* otherwise bare Ge(001)-(2×1), reaction Br* + H* → HBr(g) (recombinative desorption) at neighbouring atoms of two dimers in one row (Ge-Br and Ge-H), lateral cell area of 2.56 nm²: r2SCAN+rVV10 change in zero-point energy on reaction to the separated products -0.06 eV
* otherwise adsorbate-free Si0.75Ge0.25(001) 2×1 surface, epitaxially strained to Si (−1.0%), reaction Cl* + H* → HCl(g) (recombinative desorption) at neighbouring atoms of two dimers in one row (Si-Cl and Si-H), lateral cell area of 2.36 nm²: r2SCAN+rVV10 (remark: one random arrangement of the alloy) change in zero-point energy on reaction to the separated products -0.08 eV
* Si0.5Ge0.5(100)-(2×1), with one F on each dimer atom, etch step (*Ge)2(*SiF)GeF → the surface without it + GeF2(g) (GeF2 leaving, with its neighbour's F), 1.22 nm² cell: r2SCAN+rVV10 (remark: for the first to leave a perfect terrace; one random arrangement of the alloy) zero-point vibrational energy correction to the reaction energy, final state the separated products -0.12 eV
* otherwise H-passivated Si(001)-2×1 surface with non-rebonded SB steps, reaction GeH2(g) → GeH2* (addition to dangling bonds; the Ge atom bridges the two sites) at two neighbouring atoms of a step's edge (bare Si and bare Si), lateral cell area of 4.73 nm²: r2SCAN+rVV10 zero-point vibrational contribution to the energy of reaction, with the separated reactants as the zero of energy and the product as the final state 0.15 eV
* hydrogenated amorphous silicon carbonitride (SiCN:H) with 39% H (modelled as Si36N22C28H54), reaction Si-N + HCl → Si-Cl + H-N of one molecule with one Si-N bond, at one 1.77 Å bond picked for a low transition state, with the attacked Si bonded to 2 N and 2 C, and the leaving N to 1 H and 2 Si at angles of 116° and 118° to the bond: r2SCAN+rVV10 (remark: the glass is a bond-switching model; the molecule falls apart with no barrier; the attacked bond doesn't fully break) reaction-energy zero-point correction ΔZPE (free gas and pristine glass as reference) 0.20 eV
* 4H-polytype SiC(000-1) otherwise covered by H, reaction SiCl2(g) → SiCl2* (addition to dangling bonds; one Si atom bonds to the bare site) at a bare C atom, neighbouring C capped by H, 0.98 nm² simulation cell: r2SCAN+rVV10 zero-point vibrational contribution to the energy of reaction, with the separated reactants as the zero of energy and the product as the final state 0.06 eV
* α-cristobalite SiO2(101) with 4.9 single Si-OH groups per nm², reaction O-Hf(NEtMe)3* + H2Se → O-Hf(NEtMe)2(SeH)* + HNEtMe (co-reactant's ligand exchange; following O-H* + Hf(NEtMe)4 → O-Hf(NEtMe)3* + HNEtMe; the grafted Hf is bonded to one O and one OH of the surface), lateral cell area of 1.63 nm²: r2SCAN+rVV10 (remark: other bonds change too) difference in zero-point energy between the separated products and the separated reactants (products minus reactants) 0.19 eV
* clean GaAs(001)-c(4×4)β, strained by +3.0% in its plane, reaction 2 As (top layer) → As2(g) + a dimer vacancy (desorption of a group V dimer) at the two atoms of one dimer (bare As and bare As), dimer located midway along its block, lateral cell area 1.35 nm²: r2SCAN+rVV10 (remark: for the first to leave a perfect terrace) change in zero-point energy on reaction to the separated products -0.04 eV
* clean (110) surface of molybdenum, etch step HBr(g) → Br (on 3 Mo) + H (on 3 Mo) (HBr breaking its H-Br bond), A = 1.12 nm² per surface cell: r2SCAN+rVV10 difference in zero-point vibrational energy between the product and the separated reactants 0.03 eV
* amorphous Si2N2O network, reaction Si-O + H2O → Si-OH + H-O of one molecule with one Si-O bond, at one 1.67 Å bond selected for a low product energy, attacked Si coordinated by 2 O and 2 N, leaving O by 2 Si, Si–O–Si angle 89°: r2SCAN+rVV10 (remark: a learned potential made the glass; other bonds change too) reaction-energy zero-point correction ΔZPE (free gas and pristine glass as reference) 0.12 eV
* (110) surface of niobium carrying 0.8 Br per nm² on the terrace, etch step *Nb + *Br → NbBr(g) (the Nb is an adatom, and takes Br from the terrace), A = 1.23 nm² per surface cell: r2SCAN+rVV10 (remark: the open-shell product is less sure) zero-point vibrational energy correction to the reaction energy, final state the separated products -0.05 eV
* CuCl(110), ligand transfer Cl* + CF3COOH → CF3COO* + HCl, which hands CF3COO to a top Cu atom (originally bonded to 3 Cl), A = 1.60 nm² per surface cell: r2SCAN+rVV10 (remark: the ligand ends on another atom; the whole slab distorted, so it may not be the real surface) reaction ZPE change, ΔZPE_rxn (separated products minus separated reactants) -0.14 eV
* uncovered (10-10) surface of beta-phase Si3N4, etch step Br2(g) → Br (on 1 N) + Br (on 1 Si), with the surface's N-Si parted (Br2 breaking its Br-Br bond), 1.32 nm² slab model: r2SCAN+rVV10 zero-point energy difference, product minus isolated reactants 0.03 eV
* amorphous MgSiO3 network, reaction Mg-O + HF → Mg-F + H-O of one molecule with one Mg-O bond, at a representative 2.35 Å Mg–O bond, with the attacked Mg coordinated by 6 O, and the leaving O by 1 Si and 3 Mg at 79°, 113° and 126° to that bond: r2SCAN+rVV10 (remark: a learned potential made the glass; other bonds change too; the molecule falls apart with no barrier) reaction-energy zero-point correction ΔZPE (free gas and pristine glass as reference) 0.12 eV
* bare (0001) face of alpha-phase Al2O3, etch step *AlF2 + HF(g) → *AlF2-F + H (on 1 O) (HF splitting its H-F bond; once the site has reacted with 2 HF), A = 1.37 nm² per surface cell: r2SCAN+rVV10 difference in zero-point vibrational energy between the product and the separated reactants 0.09 eV
* Si44N62H26 model of a-SiN:H with 20% hydrogen content, reaction Si-N + HBr → Si-Br + H-N of one molecule with one Si-N bond, at one 1.79 Å bond picked for a low transition state, with the attacked Si bonded to 1 H and 3 N, and the leaving N to 1 H and 2 Si at angles of 119° and 126° to the bond: r2SCAN+rVV10 (remark: the glass is a bond-switching model; the molecule falls apart with no barrier; the attacked bond doesn't fully break; includes a lasting rearrangement of the glass) reaction-energy zero-point correction ΔZPE (free gas and pristine glass as reference) 0.19 eV
* otherwise H-capped Si(001)-(2×1) slab in which one As replaces the other atom of the first atom's dimer, reaction Cl* + H* → HCl(g) (recombinative desorption) at neighbouring atoms of two dimers in one row (Si-Cl and Si-H), bare As (no H), cell area 2.36 nm²: r2SCAN+rVV10 change in zero-point energy on reaction to the separated products -0.08 eV
* bare monoclinic ZrO2(-111), etch step F2(g) → F (on 1 O and 1 Zr) + F (on 1 Zr) (F2 breaking its F-F bond), 1.33 nm² cell: r2SCAN+rVV10 zero-point energy difference, product minus isolated reactants 0.04 eV
* (111) surface of iridium carrying 1.0 F per nm² on the terrace, etch step *IrF + *F → IrF2(g) (the Ir is an adatom, and takes F from the terrace), A = 1.02 nm² per surface cell: r2SCAN+rVV10 (remark: the open-shell product is less sure) zero-point vibrational energy correction to the reaction energy, final state the separated products -0.02 eV
* hydroxylated anatase TiO2(001) with 4.7 terminal OH/nm², reaction O-H* + Hf(NMe2)4 → O-Hf(NMe2)3* + HNMe2 (first ligand exchange), lateral cell area of 1.28 nm²: r2SCAN+rVV10 difference in zero-point energy between the separated products and the separated reactants (products minus reactants) 0.02 eV
* B- and P-doped silica glass with B:P:Si = 3:2:14 (simulated as Si28B6P4O75), reaction P-O + NH3 → P-NH2 + H-O of one molecule with one P-O bond, attack on P in one PO4 unit, breaking a representative 1.57 Å bond to the O that bridges 1 P and 1 Si at 138°: r2SCAN+rVV10 (remark: the glass is a bond-switching model) reaction-energy zero-point correction ΔZPE (free gas and pristine glass as reference) 0.10 eV
* sp²-hybridized amorphous BN, reaction B-N + NH3 → B-NH2 + H-N of one molecule with one B-N bond, single 1.48 Å bond picked for low TS energy, attacked B 3-fold coordinated by N, leaving N 3-fold coordinated by B with its other bonds at 102° and 143° to this one: r2SCAN+rVV10 (remark: the glass is a bond-switching model; other bonds change too) reaction-energy zero-point correction ΔZPE (free gas and pristine glass as reference) 0.15 eV
* (110) surface of tungsten carrying 0.9 F per nm² on the terrace, etch step *WO2F + *F → WO2F2(g) (the W is an adatom, and takes F from the terrace), A = 1.13 nm² per surface cell: r2SCAN+rVV10 zero-point vibrational energy correction to the reaction energy, final state the separated products -0.01 eV
* hydroxylated monoclinic HfO2(001), with 7.6 bridging OH per nm², reaction O-H* + WF6 → O-WF5* + HF (first ligand exchange), lateral cell size 1.06 nm²: r2SCAN+rVV10 (remark: other bonds change too) ΔZPVE from isolated reactants to isolated products -0.05 eV
* amorphous InGaZnO4 network, reaction Zn-O + H2O → Zn-OH + H-O of one molecule with one Zn-O bond, local environment of one typical 1.98 Å bond: 4 O around the attacked Zn, 3 Zn and 1 In around the departing O, with angles of 86°, 109° and 114° to the bond at the latter: r2SCAN+rVV10 (remark: a learned potential made the glass; other bonds change too; the molecule falls apart with no barrier; includes a lasting rearrangement of the glass) reaction-energy zero-point correction ΔZPE (free gas and pristine glass as reference) 0.11 eV
* otherwise clean Si(001)-2×1 with one P atom in the nearest like top site not bonded to the site, reaction SiH2Cl* → SiHCl* + H* (decomposition of an adsorbed fragment; the group's H moves to a surface Si atom that is three or more bonds from its site, and its Si atom bonds to a surface Si atom that is two bonds from its site) at the two atoms of one dimer (Si-SiH2Cl and Si-Cl), lateral cell area of 2.36 nm²: r2SCAN+rVV10 (remark: a bare dimer is flat rather than buckled in some state) ΔE_ZPE of the reaction 0.01 eV
* (100) surface of copper carrying 3.9 F per nm² on the terrace, etch step *CuF + *F → CuF2(g) (the Cu is an adatom, and takes F from the terrace), A = 1.01 nm² per surface cell: r2SCAN+rVV10 (remark: the open-shell product is less sure) zero-point vibrational energy correction to the reaction energy, final state the separated products -0.01 eV
* clean w-ZnO(10-10), etch step HCl(g) → Cl (on 1 Zn) + H (on 1 O) (HCl splitting its H-Cl bond, starting over Zn and O), 1.34 nm² slab model: r2SCAN+rVV10 zero-point energy difference, product minus isolated reactants 0.15 eV
* H-containing amorphous SiBCN (8 at.% H, simulated as Si28B24N54C8H10), reaction Si-C + HF → Si-F + H-C of one molecule with one Si-C bond, for one 1.9 Å Si–C bond selected for low transition-state energy, attacked Si coordinated by 3 N and 1 C, leaving C by 2 B and 2 Si, at 91°, 109° and 118° to the breaking bond: r2SCAN+rVV10 (remark: the glass is a bond-switching model; this glass's gap and easiest reactions may be those of defects; the molecule splits at another bond first; the attacked bond doesn't fully break) reaction-energy zero-point correction ΔZPE (free gas and pristine glass as reference) 0.07 eV
* amorphous AlN, reaction Al-N + HCl → Al-Cl + H-N of one molecule with one Al-N bond, at one 1.85 Å bond picked for a low transition state, with the attacked Al bonded to 4 N, and the leaving N to 4 Al at angles of 88°, 92° and 113° to the bond: r2SCAN+rVV10 (remark: a learned potential made the glass; other bonds change too; the molecule falls apart with no barrier; the attacked bond doesn't fully break) reaction-energy zero-point correction ΔZPE (free gas and pristine glass as reference) 0.16 eV
* amorphous Ta3N5 network, reaction Ta-N + H2O → Ta-OH + H-N of one molecule with one Ta-N bond, scission of a representative 2.17 Å bond, with 7 N around the attacked tantalum and 3 Ta around the leaving nitrogen, whose other bonds lie 98° and 100° from it: r2SCAN+rVV10 (remark: a learned potential made the glass; other bonds change too; the molecule falls apart with no barrier; the attacked bond doesn't fully break) reaction-energy zero-point correction ΔZPE (free gas and pristine glass as reference) 0.09 eV